Compound	Case	Method	Remark	Energy referenced to the polar Pca21 structure [meV per formula unit]
tetragonal (P42/nmc) Hf0.5Zr0.5O2 with N on 3.12% of the anion sites and F on 3.12% of the anion sites	stress-free, one quasi-random Hf16Zr16O60N2F2 cell	HSE06 on r²SCAN+rVV10 geometries	the same calculation in r2SCAN+rVV10 missed its lab check; the tetragonal cell is distorted, and is tetragonal only on average	52.1
(Ca, Ta) co-doped monoclinic Hf0.5Zr0.5O2 (P21/c) with 6.25% Ca and 12.5% Ta on the cation sites	stress-free, one quasi-random Hf13Zr13Ta4Ca2O64 cell	GGA-PBEsol	not checked against measurements	-68.5
antipolar orthorhombic (Pbca) ZrO2 doped with 6.25 cat.% Eu, charge-compensated by oxygen vacancies on 1.56% of the O sites	stress-free, one quasi-random Zr30Eu2O63 cell	r²SCAN+rVV10	not checked against measurements	-7.9